VWN2 in Imm2, (100) surface, 8.4 Å film by PBEsol => WF 4.51 eV
(100) NiAgBaP₂ surface in I4̄m2, 4.1 Å thick film by PBEsol => WF 4.40 eV
Si2CGe in P3m1, (11-20) surface, 8.6 Å film by LDA => WF 4.55 eV
VSSe in P6₃mc, sheet, 1L by PBE+D3(BJ) (remark: doubtful) => WF 5.76 eV